Simulation summary

crystal; space group; method; ΔEf [eV per atom]
Ni2PtB3; C2/m; OFR2; -0.15